compound & symmetry & case & method & electron effective mass m* [m0] \\
\hline
Cd$_{4}$HgS$_{3}$Se$_{2}$ & R3m & - & r2SCAN & 0.09 \\
HfTiNi2GaBi & Fdd2 & - & PBEsol & 0.62 \\
beryllium mercury sulfide BeHg$_{3}$S$_{4}$ & P-43m & - & HSE06 & 0.14 \\
Hf$_{2}$SSe$_{3}$ & Pmn2$_{1}$ & - & mTASK & 0.59 \\
Mg3Sn5O8 & Cmm2 & sheet, 1 layer & LDA & 0.68 \\
SrHN & Cmcm & - & HSE06 & 0.34 \\
InGeTe$_{3}$ & P-31m & isolated sheet, 2-layer stack & rVV10 & 0.07 \\
MnS$_{2}$O$_{6}$F$_{2}$ & P-3 & - & HSE06+D3(BJ) & 0.58 \\